Simulation summary

Formula; Symmetry; Method; G [GPa]; Modulus of elasticity [GPa]
zinc metagermanate (ZnGeO3); C2/c, #15; DFT-r2SCAN; 49; 127
TiCoNi2; P4/mmm, #123; DFT-r2SCAN; 115; 292
La2HfSe5; Pnma; r2SCAN+rVV10; 38; 97
Sr2Pt5Cu5; Pmmm, #47; DFT-r2SCAN; 63; 164
Tb2Ir2Cu; Immm, #71; DFT-r2SCAN; 40; 110
pyrochlore terbium titanate; -; DFT-r2SCAN; 112; 284
Ti3Ta2B6; Cmmm, #65; DFT-r2SCAN; 224; 523
Cu5Sn2Te7; C2, #5; r2SCAN+rVV10; 21; 56
Tl2HgBr8; C2/m; r2SCAN+rVV10; 6; 17
Nb2Au3; I4/mmm, #139; DFT-r2SCAN; 56; 151
CaRhO3; Cmcm; DFT-PBEsol; 82; 213
Mn4RuSi3; P-31m; DFT-r2SCAN; 84; 214
Bi2OS2; C2/m, #12; r2SCAN+D4; 16; 42
GdBi; Fm-3m; DFT-r2SCAN; 34; 86
thallous arsenate (Tl3AsO4); P6_3, #173; r2SCAN+rVV10; 12; 28
LiNiMnO4; Imma, #74; r2SCAN+U; 69; 177